Calculated properties

formula & case & theory & remark & result \\
\hline
Ir(C$_2$H$_5$)F$_5$ on Al/Ir-terminated IrAl(110) & - & rev-vdW-DF2 & this method missed its lab check & formation energy (against Ir(s), CH4(g), HF(g) and H2(g)) 2.53 eV \\
Ru(C$_2$H$_4$)Cl(CO)$_3$ adsorbed on the Ru (0001) facet & - & r²SCAN+rVV10//rev-vdW-DF2 & the same calculation in rev-vdW-DF2 missed its lab check; a ligand is bound by another atom than usual; some starts fell apart, so it may be short-lived & formation energy (against Ru(s), CH4(g), H2O(g), HCl(g) and H2(g)) 3.82 eV \\
SiClI/NbSi$_2$(10$\bar{1}$2) (Si-terminated) & - & optB88-vdW//rev-vdW-DF2 & the same calculation in rev-vdW-DF2 missed its lab check; some starts fell apart, so it may be short-lived & formation energy (against HCl(g), SiH4(g), HI(g) and H2(g)) -2.32 eV \\
one added water molecule (whole or as two hydroxyls) in amorphous In-Ga oxide (In:Ga = 1:2) & at a site beside a void where it rests at charge 0 as two hydroxyls, with O bonded to Ga at 1.92 Å, Ga at 2.12 Å, In at 2.48 Å, and O bonded to Ga at 1.98 Å, Ga at 1.98 Å, Fermi level at the conduction band minimum, against water vapour & HISS & a learned potential made the glass; not checked against measurements, and a related check on crystals missed; without dispersion; one site in one model & formation energy (charge 0) -0.97 eV \\
SiHI2 adsorbed on Mo/Si-terminated tetragonal MoSi2(110) & - & optB88-vdW//rev-vdW-DF2 & the same calculation in rev-vdW-DF2 missed its lab check; some starts fell apart, so it may be short-lived & formation energy (against HI(g), SiH4(g) and H2(g)) -3.89 eV \\
Al(CH$_3$)$_3$I on Al-terminated gamma-TiAl(110) & - & optB88-vdW//rev-vdW-DF2 & the same calculation in rev-vdW-DF2 missed its lab check & formation energy (against Al(s), CH4(g), HI(g) and H2(g)) -0.44 eV \\
MoBr adsorbed on Mo(110) & - & r²SCAN+rVV10//rev-vdW-DF2 & the same calculation in rev-vdW-DF2 missed its lab check; some starts fell apart, so it may be short-lived & formation energy (against Mo(s), HBr(g) and H2(g)) -1.05 eV \\
ring-C6 adsorbed on Ir(111) & ring-C6: a ring of bare carbon atoms & optB88-vdW//rev-vdW-DF2 & the same calculation in rev-vdW-DF2 missed its lab check & formation energy (against CH4(g) and H2(g)) 10.43 eV \\
atomic C adsorbed on Si-terminated C54-TiSi2(111) & - & RPBE//rev-vdW-DF2 & the same calculation in rev-vdW-DF2 missed its lab check; the surface itself rearranges & formation energy (against CH4(g) and H2(g)) 1.90 eV \\
CHNCC on Al/Co-terminated CoAl(110) & - & rev-vdW-DF2 & this method missed its lab check & formation energy (against CH4(g), NH3(g) and H2(g)) 5.06 eV \\
SiHN(C(CH$_3$)(NCH$_3$))(CH$_3$) adsorbate on the Ni(111) slab & - & r²SCAN+rVV10//rev-vdW-DF2 & the same calculation in rev-vdW-DF2 missed its lab check & formation energy (against CH4(g), NH3(g), SiH4(g) and H2(g)) 2.38 eV \\
CH$_3$C(CH$_3$)NCCH$_3$ adsorbate on the aluminum-terminated (001) face of θ-CuAl$_2$ & - & rev-vdW-DF2 & this method missed its lab check & formation energy (against CH4(g), NH3(g) and H2(g)) 3.74 eV \\